## LiAgGa2O4 (P3m1), uniaxial [0001] strain of +1.2%
GGA-PBEsol results
volume: 12.1 Å³/atom

## Cd3SeTe2 (Imm2), under 8 GPa
GGA-PBEsol results
volume: 27.9 Å³/atom

## CdNiPCl (I-4m2)
MACE-MPA-0 (machine-learned potential) results
volume: 20.3 Å³/atom

## ZrTaCN (P4/mmm)
optB88-vdW results
volume: 11.7 Å³/atom